Computed values

| compound | space group | case | functional | result |
|---|---|---|---|---|
| gamma-TeO₂ (0 1 1) | - | terminated by Te over 2 O | r2SCAN | outer atoms move out from slab middle (Te) -0.17 Å |
| tetragonal MnSi₂ (0 0 1) | P4/mmm | terminated by Si over Mn | r2SCAN | outer atoms move out from slab middle (Si) 0.05 Å |
| orthorhombic BaAl₄O₇ (0 1 0) | Pmn2₁ | terminated by 2 O over BaAl₂ | r2SCAN | outer atoms move out from slab middle (O) -0.07 Å |
| tetragonal La₃Ta₂N₅Se₂ (1 0 3) | I4/mmm | terminated by a half-occupied layer of La over Se | r2SCAN | outer atoms move out from slab middle (La) -0.41 Å |
| orthorhombic Nb₂B₃ (0 1 0) | Cmcm | terminated by Nb over B | r2SCAN | outer atoms move out from slab middle (Nb) -0.05 Å |
| SrIrTeO6 | P312 | (0001) surface, ending in half a plane of Sr over 3 O | r2SCAN | outer atoms move out from slab middle (Sr) -0.47 Å |
| La2Si2O7 | C2/m | (010) surface, ending in La over 2 O | r2SCAN | outer atoms move out from slab middle (La) -0.26 Å |
| MgPd5 | Cmmm | (010) surface, ending in 2 Pd over MgPd | r2SCAN | outer atoms move out from slab middle (Pd) -0.04 Å |
| SrBi2O4 | R-3m | (0001) surface, ending in BiO over O | r2SCAN+rVV10 | outer atoms move out from slab middle (Bi) 0.00 Å; outer atoms move out from slab middle (O) -0.02 Å |
| orthorhombic Sc₂TiO₅ (1 1 0) | Cmc2₁ | terminated by 2 O over O | r2SCAN | outer atoms move out from slab middle (O) -0.04 Å |
| hexagonal BaCuBi (0001) | P6₃/mmc | terminated by a half-occupied layer of Ba over CuBi | r2SCAN+rVV10 | outer atoms move out from slab middle (Ba) -0.39 Å |
| rhombohedral MgS (11-20) | R3m | terminated by MgS over MgS | r2SCAN | outer atoms move out from slab middle (S) 0.09 Å; outer atoms move out from slab middle (Mg) -0.35 Å |
| cubic LaInF₆ (2 1 0) | Fm-3m | terminated by F over F and LaInF₂ | r2SCAN | outer atoms move out from slab middle (F) 1.00 Å |
| rhombohedral Mo₃S₄ (01-12) | R-3 | terminated by S over S and Mo | r2SCAN | outer atoms move out from slab middle (S) 0.06 Å |
| Sc2FeGe2 | C2/m | (20-1) surface, ending in Sc over Ge | r2SCAN | outer atoms move out from slab middle (Sc) -0.18 Å |
| trigonal SrAl₂Ge₂ (10-11) | P-3m1 | terminated by Al over Ge | r2SCAN | outer atoms move out from slab middle (Al) -0.39 Å |
| tetragonal ScMn₄Al₈ (1 1 0) | I4/mmm | terminated by a half-occupied layer of Mn over 2 Al | r2SCAN | outer atoms move out from slab middle (Mn) 0.14 Å |
| tetragonal La₃Ni₄P₄O₂ (0 0 1) | I4/mmm | terminated by a half-occupied layer of O over La | r2SCAN | outer atoms move out from slab middle (O) -0.40 Å |
| Rb2PaF7 | C2/c | (10-1) surface, ending in F over Rb | r2SCAN | outer atoms move out from slab middle (F) -0.09 Å |
| tetragonal Ta₂VO₆ (1 1 0) | P4₂/mnm | terminated by 2 O over O | r2SCAN+U | outer atoms move out from slab middle (O) -0.07 Å |
| MnGe(BO3)2 | R-3 | (01-12) surface, ending in B over O | r2SCAN+U | outer atoms move out from slab middle (B) -0.53 Å |
| PdCu3N | Pm-3m | (110) surface, ending in half a plane of Cu over PdCuN | r2SCAN | outer atoms move out from slab middle (Cu) -0.20 Å |
| cubic Cd₃ZnS₄ (1 0 0) | P-43m | terminated by a half-occupied layer of Cd over 2 S | r2SCAN | outer atoms move out from slab middle (Cd) -1.18 Å |
| rutile NbO₂ (1 1 0) | - | terminated by O over Nb₂O₂ | r2SCAN | outer atoms move out from slab middle (O) -0.17 Å |